When tetragonal BIT (at 5 GPa) is calculated with r²SCAN0, the calculated band gap E_g is 4.26 eV. Experimentally, Bi4Ti3O12 (phase not stated) at ambient pressure has a band gap of 3.1 eV.